K2Re3S6 (C2/c, No. 15) by r²SCAN → hole effective mass along the b axis 0.87 m0, hole mass parallel to the c-axis 1.5 m0, hole effective mass along a* 7.7 m0
Rb3Sc2NpS6 (C2/m, No. 12) by r²SCAN+rVV10 → hole effective mass along [100] 5.1 m0